DFT results

Task: estimate the HSE06 result for an isolated sheet of BiSbSeTe2 (in-plane strain: +2%, biaxial) (remark: doubtful).
Answer: electron affinity χ 4.60 eV

Q: What does PBE give for a sheet of NbOBrI (+0.75% biaxial strain in its plane)?
A: The electron affinity χ is 4.48 eV.